DFT (r2SCAN) run on Na2KP3O9 (space group P-1, No. 2) finished: bulk modulus B = 34 GPa
r2SCAN+rVV10 run on Cs2Zn3SnAs4 (space group C222) finished: bulk modulus B = 34 GPa
r2SCAN+rVV10 run on C10H12O4N2 (space group P-1, No. 2) finished: bulk modulus B = 22 GPa
DFT (r2SCAN) run on Pt5Rh2Co (space group Fmmm, No. 69) finished: bulk modulus B = 240 GPa